Calculations on an O atom (bonded to 1 Ga and 2 Zn; to 2 Ga and 2 Zn without the defect; 3.70 Å from the defect) at interstitial H (charge -1; as a hydroxyl; nearest metals Ga at 2.3 Å, Zn at 2.3 Å, Zn at 2.4 Å, Zn at 2.6 Å and Zn at 2.7 Å) in amorphous Ga-Zn oxide (Ga:Zn = 1:2) with DFT (r2SCAN) (remark: such values missed their lab check; a learned potential made the glass; metals trap two of the electrons, and in HSE06 such forms are almost never as stable as charge +1; includes a lasting rearrangement of the glass) yield a quadrupole coupling C_Q of ¹⁷O of 3.21 MHz and a field-gradient asymmetry η of 0.84.
Calculations on an O atom (bonded to 1 In, 1 Ga and 2 Zn at 1.85 to 2.14 Å) in underdense amorphous InGaZnO<sub>4</sub> of density 5.53 g/cm³ (defect-free, melt-quenched sample 3) with r2SCAN with semicore states (remark: such values missed their lab check; a learned potential made the glass) yield a quadrupole coupling C_Q of ¹⁷O of -2.05 MHz.
Calculations on an O atom (bonded to 1 In and 2 Ga at 1.84 to 2.12 Å) in amorphous In-Ga-Zn oxide (In:Ga:Zn = 1:3:2) (defect-free, quenched sample 3) with LAK on r2SCAN geometries (remark: such values missed their lab check; a learned potential made the glass) yield a quadrupole coupling C_Q of ¹⁷O of 5.24 MHz.
Calculations on an O atom (bonded to 3 In and 1 Zn; to 2 In and 1 Zn without the defect; 3.70 Å from the defect) at an O vacancy holding one H (charge +1; as H on metal; the missing O was bonded to 3 In and 1 Zn; nearest metals Zn at 1.7 Å, In at 2.2 Å, In at 2.5 Å, In at 2.6 Å and In at 3.4 Å) in amorphous In-Ga-Zn oxide (In:Ga:Zn = 3:1:2) with HSE06 on r2SCAN geometries (remark: such values missed their lab check; a learned potential made the glass; includes a lasting rearrangement of the glass) yield a quadrupole coupling C_Q of ¹⁷O of 2.62 MHz.
With r2SCAN with semicore states, we obtain for an O atom (bonded to 2 In and 2 Ga at 1.89 to 2.51 Å) in amorphous In-Ga-O with In:Ga = 1:1 (defect-free, melt-quenched sample 2) (remark: such values missed their lab check; a learned potential made the glass) a quadrupole coupling C_Q of ¹⁷O of -3.11 MHz.
Calculations on an O atom (bonded to 3 Zn; 3.30 Å from the defect) at an O vacancy holding one H (charge -1; as H on metal; the missing O was bonded to 2 In and 2 Zn; nearest metals In at 2.2 Å, In at 2.2 Å, Zn at 2.5 Å, Zn at 2.9 Å and Zn at 3.0 Å) in amorphous In-Ga-Zn oxide (In:Ga:Zn = 2:1:2) with DFT (r2SCAN) (remark: such values missed their lab check; a learned potential made the glass; it may ionize in a larger cell; metals trap two of the electrons, and in HSE06 such forms are almost never as stable as charge +1; includes a lasting rearrangement of the glass) yield a quadrupole coupling C_Q of ¹⁷O of 5.12 MHz and a field-gradient asymmetry η of 0.44.
Calculations on an O atom (bonded to 1 In, 1 Ga and 1 Zn; 3.36 Å from the defect) at an O vacancy holding one H (charge -1; as H on metal; the missing O was bonded to 2 In and 2 Zn; nearest metals Zn at 1.5 Å, Zn at 2.1 Å, In at 2.5 Å, In at 2.5 Å and In at 2.9 Å) in a-InGaZnO (In:Ga:Zn = 2:1:1) with LAK on r2SCAN geometries (remark: such values missed their lab check; a learned potential made the glass; it may ionize in a larger cell; metals trap two of the electrons, and in HSE06 such forms are almost never as stable as charge +1; includes a lasting rearrangement of the glass) yield a quadrupole coupling C_Q of ¹⁷O of 3.24 MHz.
With HSE06 on r2SCAN geometries, we obtain for an O atom (bonded to 4 In; 2.58 Å from the defect) at interstitial H (charge -1; as H on metal; nearest metals In at 1.8 Å, In at 2.3 Å, In at 2.5 Å, In at 2.5 Å and In at 3.2 Å) in amorphous form of In<sub>2</sub>O<sub>3</sub> (remark: such values missed their lab check; a learned potential made the glass; usually not the lowest form at this charge) a quadrupole coupling C_Q of ¹⁷O of -2.82 MHz.